Calculated properties

dissociative electron capture by gaseous NbBr4 to give NbBr3⁻ and atomic bromine by B2GP-PLYP-D3(BJ)//ωB97X-D3(BJ) (remark: not checked against measurements) -> thermochemical threshold at 0 K 1.46 eV
formation of the loosely bound complex SiF(NH3)⁻ and a free F atom by DEA to SiF2(NH3) in the gas phase by PBE0-D3(BJ)//ωB97X-D3(BJ) (remark: not checked against measurements) -> thermochemical threshold at 0 K 5.93 eV
dissociative electron capture by gaseous PFCl to give PCl⁻ and atomic fluorine by ωB97M-V//ωB97X-D3(BJ) (remark: not checked against measurements) -> thermochemical threshold at 0 K 3.75 eV
electron-attachment-induced CO loss from gas-phase Ru(C2H4)(CO)2 giving Ru(C2H4)(CO)⁻ by r2SCAN-D4//ωB97X-D3(BJ) (remark: not checked against measurements) -> thermochemical threshold at 0 K 0.97 eV
gas-phase ion-pair formation e⁻ + n-C3F7I → CF3CFCF2I⁺ (rearranged) + F⁻ + e⁻, parent molecule: heptafluoro-1-iodopropane by ωB97M-V//ωB97X-D3(BJ) (remark: not checked against measurements) -> thermochemical threshold at 0 K 9.90 eV
formation of the OH⁺/O⁻ ion pair in electron collisions with free HO2 molecules, parent molecule: hydroperoxyl radical by ωB97M-V//ωB97X-D3(BJ) (remark: not checked against measurements) -> thermochemical threshold at 0 K 14.38 eV
the gas-phase dissociative electron attachment e⁻ + HfCl2Br → HfClBr + Cl⁻ by B2GP-PLYP-D3(BJ)//ωB97X-D3(BJ) (remark: not checked against measurements) -> thermochemical threshold at 0 K 1.70 eV
the gas-phase dissociative ionization e⁻ + TeF2 → TeF⁺ + F + 2 e⁻ by B2GP-PLYP-D3(BJ)//ωB97X-D3(BJ) (remark: not checked against measurements) -> thermochemical threshold at 0 K 12.69 eV